Computed values

PtNi₄CuAl₆ (space group Pm, #6) | DFT (PBEsol) | shortest distance from Ni to its first shell of neighbours 2.448 Å | longest distance from Ni to its first shell of neighbours 2.921 Å
CoNiSi2 (space group P21) | DFT (PBE) | shortest distance from Ni to its first shell of neighbours 2.358 Å | longest distance from Ni to its first shell of neighbours 2.762 Å
Ni₃Te₂ (space group P2₁/m, #11) | DFT (PBEsol) | shortest distance from Ni to its first shell of neighbours 2.476 Å | longest distance from Ni to its first shell of neighbours 2.688 Å
Pt7Ni (space group P2/m) | DFT (PBEsol) | shortest distance from Ni to its first shell of neighbours 2.655 Å | longest distance from Ni to its first shell of neighbours 2.745 Å